Simulation summary

Within DFT (r2SCAN), WMoC [#119] (remark: doubtful: it includes the strain energy of another functional's geometry) is found to have a formation energy of -0.05 eV per atom.

Within PET-OMat-S (machine-learned potential), a neutral V_C center in Ti4InAlC2 [#187] (32-atom cell, from the pure elements) is found to have a formation energy of 3.09 eV.